Calculated properties

Calculations on the reaction Si4H10(g) → Si2H5* + Si2H5* (dissociative adsorption) at the two atoms of one dimer (bare Si and bare Si) on otherwise Cl-covered Si(001)-2×1 (2.36 nm² cell) with transition-state theory on HSE06-D3(BJ)//r2SCAN+rVV10 (remark: r2SCAN+rVV10 missed its lab check on barriers; a lower path may exist) yield a log10 of the surface reaction rate constant in s⁻¹, starting from the adsorbed state, at 800 °C of 9.1 and a log10 of the surface reaction rate constant in s⁻¹, starting from the adsorbed state, at 1000 °C of 9.7.